First-principles data

| formula | method | remark | result |
|---|---|---|---|
| free-standing 2H-MoS2 monolayer with P replacing one S atom and a neighbouring S atom missing from the same plane | rev-vdW-DF2 | not checked against measurements | formation energy when neutral (from black P and α-S) 4.71 eV |
| Br atom occupying the N lattice site of a freestanding h-BN single layer | rev-vdW-DF2 | not checked against measurements | formation energy when neutral (from solid Br and N2 gas) 5.25 eV |
| adatom of H on free-standing monolayer WSe2 (2H) under 4% biaxial tension | rev-vdW-DF2 | depends on the cell's size; the same atoms are lower as another defect; not checked against measurements | uncharged-defect formation energy (μ from H2 gas) 1.63 eV |
| Ti_W in free-standing monolayer 2H-WS2 | r2SCAN+rVV10 | not checked against measurements | zero-charge defect formation energy, elemental metal reservoirs hcp Ti and bcc W -0.48 eV |